Computed values

PtAl2 (Fm-3m), on the lattice of PtIn2 | PBE | elastic constant C44 30.17 GPa | longitudinal wave velocity of the polycrystalline aggregate 3.231 km s⁻¹ | polycrystalline shear wave velocity 2.081 km s⁻¹ | Debye temperature Θ_D from the average sound velocity 241.1 K
Hg₂SSe (No. 166), on the lattice of Pb2SSe | PBE | elastic constant C44 -1.81 GPa